Calculations on H trapped at a vacancy of N in hexagonal Ta5N6 [No. 193] with PBEsol on rescaled r²SCAN geometries (remark: not checked against measurements; the real crystal is probably full of vacancies, unlike this ideal one) yield a log10 of the vacancy concentration per host atom required to trap 50% of the H at 100 °C of -19.7, a log10 of the vacancy concentration per host atom required to trap 50% of the H at 400 °C of -11.1 and a log10 of the vacancy concentration per host atom required to trap 50% of the H at 800 °C of -7.2.